DFT results

With ωB97M-V//r²SCAN+rVV10, we obtain for the reaction N-H* + Hf(NEtMe)4 → N-Hf(NEtMe)3* + HNEtMe (first ligand exchange) on β-Si3N4(0001) with 6.0 NH2 and 6.0 NH per nm² (1.50 nm² cell) (remark: r2SCAN+rVV10 missed its lab check on barriers) an activation energy from the adsorbed state of 0.92 eV, an apparent barrier referenced to separated reactants of -0.12 eV and a reverse barrier from the adsorbed products of 0.54 eV.